Simulation summary

| compound | case | theory | remark | shortest bond length Ti-O [Å] | longest bond length Ti-O [Å] | bond length Ti-Cl (to the adsorbate) [Å] |
|---|---|---|---|---|---|---|
| clean anatase-TiO2(101) slab | surface Ti atom (bonded to 5 O, and to Cl of the adsorbate; 0.5 Å below the adsorbate-free surface's top heavy atom; one of 3 alike) beside the adsorbed product of the step HfCl3* → HfCl2* + Cl* (earlier: HfCl4 dissociates at its bond to Cl), adsorbate coverage of 0.86 per nm² | r2SCAN+rVV10 | the product may have lower forms | 1.82 | 2.15 | 2.22 |